Computed values

| crystal | symmetry | system | functional | result |
|---|---|---|---|---|
| ordered W0.5Mo0.5O2 (01-1) surface | P-1 | top layer 2 O, then WMo | r2SCAN meta-GGA | work function φ 4.06 eV |
| Rb4Th2(P2Se6)3 | P-1 | hydrogen in an interstitial position (H_i), optimal growth conditions for forming the defect | r2SCAN+rVV10 with HSE06 band edges | ΔEf(q = +1) with the Fermi energy at the VBM 0.39 eV; ΔEf(q = -1) with the Fermi energy at the VBM 3.00 eV |